Calculated properties

Within r2SCAN+U, triclinic UIn3Br7 [P1, no. 1] is found to have a me* at 7° from [1−10] of 12 m0 and an electron effective mass me* at 4° from c of 22 m0.